First-principles data

| compound | system | theory | remark | result |
|---|---|---|---|---|
| bare Ru(0001) surface | tetrakis(ethylmethylamido)hafnium adsorbed on a full inhibitor layer of butanethiol (bound by BuSH → C4H9S* + ½ H2; 5.7 per nm²), 1.57 nm² supercell | r²SCAN+rVV10 | - | shortest H···H distance between the molecule and an inhibitor 2.23 Å; vertical distance of the precursor's Hf above the undisturbed layer's highest heavy atom 4.1 Å; net Bader charge of the adsorbed molecule 0.01 e |
| bare W(110) | bis(cyclopentadienyl)dihydridomolybdenum adsorbed on a full inhibitor layer of butanethiol (bound by BuSH → C4H9* + S* + ½ H2; 2.7 per nm²), 1.48 nm² cell | r²SCAN+rVV10 | - | shortest H···H distance between the molecule and an inhibitor 2.08 Å; vertical distance of the precursor's Mo above the undisturbed layer's highest heavy atom 2.0 Å; net Bader charge of the adsorbed molecule 0.00 e |
| bare Cu(111) surface | (diisopropylamino)silane adsorbed on a full inhibitor layer of aniline (bound by aniline → C6H6N* + ½ H2; 5.4 per nm²), 1.48 nm² supercell | r²SCAN+rVV10 | - | shortest H···H distance between the molecule and an inhibitor 2.24 Å; vertical distance of the precursor's Si above the undisturbed layer's highest heavy atom 6.0 Å; net Bader charge of the adsorbed molecule 0.00 e |
| pristine (100) surface of TiN | (1-ethyl-1,4-cyclohexadiene)(ethylbenzene)ruthenium adsorbed on a full inhibitor layer of aniline (bound by aniline → C6H6N* + ½ H2; 4.5 per nm²), 1.78 nm² supercell | r²SCAN+rVV10 | its electronic state is in doubt | shortest H···H distance between the molecule and an inhibitor 2.17 Å; vertical distance of the precursor's Ru above the undisturbed layer's highest heavy atom 3.8 Å; net Bader charge of the adsorbed molecule 0.01 e |
| amorphous SiO2 with 4.1 OH per nm² | tetrakis(dimethylamido)titanium adsorbed on a full inhibitor layer of bis(dimethylamino)dimethylsilane (bound by SiMe2(NMe2)2 + H* → SiC4H12N* + C2H7N; 2.1 per nm²), less one molecule per cell,, 1.45 nm² cell | r²SCAN+rVV10 | one patch of a glass that a learned potential made; the reference layer relaxed to a lower form; the slab has a lower form | shortest H···H distance between the molecule and an inhibitor 2.20 Å; vertical distance of the precursor's Ti above the undisturbed layer's highest heavy atom 0.8 Å; net Bader charge of the adsorbed molecule 0.01 e |
| amorphous HfO2 with 6.7 OH per nm² | bis(ethylcyclopentadienyl)ruthenium adsorbed on a full inhibitor layer of (dimethylamino)trimethylsilane (bound by SiMe3(NMe2) + H* → SiC3H9* + C2H7N; 2.5 per nm²), 1.19 nm² cell | r²SCAN+rVV10 | one patch of a glass that a learned potential made | shortest H···H distance between the molecule and an inhibitor 2.21 Å; vertical distance of the precursor's Ru above the undisturbed layer's highest heavy atom 0.2 Å; net Bader charge of the adsorbed molecule 0.01 e |